Simulation summary

formula & space group & theory & R at λ = 450 nm [%] & R at λ = 550 nm [%] & R at λ = 633 nm [%] & R at λ = 650 nm [%] \\
\hline
YMg₃Ag & P2₁/m, No. 11 & r²SCAN & 65 & 66 & 66 & 66 \\